First-principles data

Compound; Case; Method; Remark; Result
adsorbate-free Co(0001); "surface Co atom (bonded to H and 9 Co; level with the adsorbate-free surface's top heavy atom; one of 2 alike) beside reacted SiH4 (split into SiH3 (on Co) and H (on Co)), adsorbed at an areal density of 1.19/nm²"; RPBE ΔSCF on r²SCAN+rVV10 geometries; "its lab check passed, but had no case like this; its calibration, in a metal, may not carry over; other products may be lower; about the mean of a spin-split line"; Co 2p3/2 binding energy (referenced to the Fermi level, calibrated to one measured line) 778.15 eV
CoSi2(111) without adsorbates, its outer trilayer consisting of one Co plane between two Si planes; "surface Co atom (bonded to H and 7 Si; 0.6 Å below the adsorbate-free surface's top heavy atom) beside reacted H2S (split into SH (on Co and Si) and H (on Co)), adsorbed at an areal density of 0.91/nm²"; RPBE ΔSCF on r²SCAN+rVV10 geometries; "its lab check passed, but had no case like this; its calibration, in a metal, may not carry over; other products may be lower"; Co 2p3/2 binding energy (referenced to the Fermi level, calibrated to one measured line) 778.59 eV
bare amorphous InGaZnO4; Co atom (bonded to 7 C, and to Ga of the surface) of intact adsorbed CoCp(CO)2, coverage 0.86 per nm²; PBEsol ΔSCF on r²SCAN+rVV10 geometries; "its lab check passed, but had no case like this; one small patch, and a learned potential made the glass; its calibration, in a metal, may not carry over; a bond of the surface opens; less sure for a transition metal in a compound"; Co 2p3/2 binding energy (referenced to the vacuum level of the adsorbate-free surface, calibrated to one measured line) 786.28 eV
bare Ir(111); "Co atom (in C5H5Co; bonded to 5 C, and to 3 Ir of the surface) of reacted CoCp(CO)2 (split into C5H5Co (on Ir) and 2 × CO (on Ir)), coverage 0.98 per nm²"; PBEsol ΔSCF on r²SCAN+rVV10 geometries; "its lab check passed, but had no case like this; its calibration, in a metal, may not carry over; other products may be lower; less sure for a transition metal in a compound"; Co 2p3/2 binding energy (referenced to the Fermi level, calibrated to one measured line) 778.46 eV